AlFeKH6 (space group P312, trigonal) by r2SCAN with spin–orbit coupling → SOC-induced valence-band spin splitting 78 meV, spin splitting of the conduction band 20 meV
strontium nitride iodide (space group R-3m, rhombohedral) by r2SCAN with spin–orbit coupling → SOC-induced valence-band spin splitting 0.00 meV, valence-band spin-splitting strength αv 0.00 eV Å, spin splitting of the conduction band 0.00 meV, conduction band spin splitting parameter αc 0.00 eV Å
TeSO4 (space group C2/c, monoclinic) by r2SCAN with spin–orbit coupling → SOC-induced valence-band spin splitting 0.00 meV, valence-band spin-splitting strength αv 0.00 eV Å, spin splitting of the conduction band 0.00 meV, conduction band spin splitting parameter αc 0.00 eV Å
C24H20Br2N2O4 (space group P-1, triclinic) by r2SCAN with spin–orbit coupling → SOC-induced valence-band spin splitting 0.00 meV, valence-band spin-splitting strength αv 0.00 eV Å, spin splitting of the conduction band 0.00 meV, conduction band spin splitting parameter αc 0.00 eV Å